The point defect La_{Pt}× (site 1 of 2) in SnPt2La5 in Fmmm, no. 69 (32-atom simulation cell, with respect to the elemental phases) was studied in PET-OMAD-S (machine-learned potential), where its defect formation energy equals 3.0 eV. Within HSE06+SOC, a neutral B-on-As antisite in AlB2P2As in Cmc21 (72-atom cell) is found to have a calculated widest gap near the Fermi level of 0.680 eV. Within r2SCAN, Zn7AlCd4S12 in Cm, no. 8 (near pair) is found to have a shortest distance between the two Al atoms of 3.889 Å. A neutral As vacancy (site 3 of 5) in In7GaP3As5 in P1 (32-atom cell) was studied in r2SCAN, where its mean outward shift of the defect site's first shell of neighbours equals -0.224 Å and its largest shift of a host atom equals 0.710 Å. The point defect Li_{i}× in CuAgAsO4 in I-4, no. 82 (cell size N_atoms = 28) was studied in PBEsol+DMFT, where its largest lasting moment of a d shell in the paramagnet equals 0.004 μB and its largest instantaneous moment of a d shell equals 0.220 μB. The point defect Ge_{Si} in HfBeSi in P6_3/mmc, no. 194 (on 1 of 24 sublattice sites) was studied in HSE06, where its substitution energy equals 0.3 eV. Within PBEsol, the Bi2GaIn (110) surface in I-42d, no. 122 (slab thickness = 6.9 Å) is found to have a surface energy of 0.4 J/m2. Li2HOCl in P4mm was studied in rVV10, where its energy of formation equals -1.8 eV/atom. A (110) film of NiAu2Zn (about 8 Å thick, with Pd for the outermost Au) was studied in TM (remark: doubtful), where its density of states within about 0.2 eV of the Fermi level equals 0.591 states/eV per atom. Within vdW-DF-C09, the point defect v_{Ba}× (site 2 of 2) in barium bromide in P31m, no. 157 (supercell size: 27 atoms, chemical potential limit: Br-rich) (remark: doubtful: it includes the strain energy of another functional's geometry) is found to have a defect formation energy of 0.7 eV. In2Y6N in Fm-3m, no. 225 was studied in PBEsol (remark: without LO-TO splitting), where its top optical phonon equals 407 cm-1. Within r2SCAN+D3(BJ)-ATM, a 2D sheet of HgCa2Br6 in C2/m, no. 12 (2-layer stack) is found to have a hole mass (harmonic mean over directions) of 0.947 m_e.